Calculated properties

With r2SCAN meta-GGA, we obtain for BiPt2O6 (P-31m) a real relative permittivity (n² − k²) at 633 nm of 6.6 and an absorptive part ε2 of the complex permittivity for 633 nm light of 0.85.
With r2SCAN meta-GGA, we obtain for Al₂ZnMg₃Y₃ (P-62m) a real relative permittivity (n² − k²) at 633 nm of -7.8 and an absorptive part ε2 of the complex permittivity for 633 nm light of 28.
With r2SCAN meta-GGA, we obtain for Y3Mg3Ir2Ag (P-62m) a real relative permittivity (n² − k²) at 633 nm of -4.6 and an absorptive part ε2 of the complex permittivity for 633 nm light of 18.
With r2SCAN meta-GGA, we obtain for SrBa₂B₁₈ (P4/mmm) a real relative permittivity (n² − k²) at 633 nm of 12 and an absorptive part ε2 of the complex permittivity for 633 nm light of 1.5.